First-principles data

| Compound | Case | Method | Remark | Shortest bond length Ru-Ru [Å] | Longest bond length Ru-Ru [Å] | Bond length Ru-C (to the adsorbate) [Å] |
|---|---|---|---|---|---|---|
| bare Ru(0001) | surface Ru atom (bonded to 9 Ru, and to C of the adsorbate; level with the adsorbate-free surface's top heavy atom; one of 3 alike) beside reacted ZnMe2 (split into CH3Zn (on Ru) and CH3 (on Ru)), coverage 0.99 per nm² | r2SCAN+rVV10 | other products may be lower | 2.59 | 2.73 | 2.28 |